First-principles data

Within r²SCAN on HSE06 geometries, a P(Si) center in sinoite (disilicon dinitride oxide) (q = 0, S = 1/2, approximately C1 symmetry) (remark: this charge is never the stable one) is found to have a total spin population on the N atoms of 0.29 electrons, a total spin population on the O atoms of 0.19 electrons, a total spin population on the P atoms of 0.46 electrons and a total spin population on the Si atoms of 0.05 electrons.

A Nᵢ center in wurtzite zinc(II) oxide (charge state +1, S = 1, approximately Cs symmetry) was studied in DD-PBE0 on HSE06 geometries, where its total spin population on the N atoms equals 1.15 electrons, its total spin population on the O atoms equals 0.71 electrons and its total spin population on the Zn atoms equals 0.14 electrons.

Within PBEsol on HSE06 geometries, a Nᵢ center in c-silicon (q = 0, S = 1/2, approximate Cs symmetry) is found to have a total spin population on the N atoms of 0.01 electrons and a total spin population on the Si atoms of 0.99 electrons.

Within DD-PBE0 on HSE06 geometries, the N(O)–Sn(Si) center in low quartz (silicon dioxide) (q = 0, S = 1/2, approximately C1 symmetry) is found to have a total spin population on the N atoms of 0.93 electrons, a total spin population on the O atoms of 0.06 electrons, a total spin population on the Si atoms of 0.01 electrons and a total spin population on the Sn atoms of 0.00 electrons.

A Nᵢ center in β-silicon nitride (q = +2, S = 1/2, approximate Cs symmetry) was studied in HSE, where its total spin population on the N atoms equals 0.93 electrons and its total spin population on the Si atoms equals 0.07 electrons.

N on O's site in anatase TiO2 [I41/amd] (charge 0, spin 1/2, about C2v symmetry) was studied in PBEsol on HSE06 geometries (remark: this charge is never the stable one), where its total spin population on the N atoms equals 0.72 electrons, its total spin population on the O atoms equals 0.30 electrons and its total spin population on the Ti atoms equals -0.02 electrons.

Within r²SCAN on HSE06 geometries, a N(O) center in rutile stannic oxide (spin-1 center in the +3 charge state, symmetry close to C1) (remark: this charge is never the stable one) is found to have a total spin population on the N atoms of 1.22 electrons, a total spin population on the O atoms of 0.73 electrons and a total spin population on the Sn atoms of 0.05 electrons.